Calculated properties

4H-silicon carbide (space group P6$_3$mc, no. 186), pair made of a B-for-Si substitution and a vanadium-for-Si substitution, most stable geometry for each charge state; r²SCAN (remark: not checked against measurements); transition level above valence band (0/-1): 1.42 eV; pressure coefficient of the transition level's height above the valence band (0/-1): 11 meV/GPa; pressure coefficient of the transition level's depth below the conduction band (0/-1): -9 meV/GPa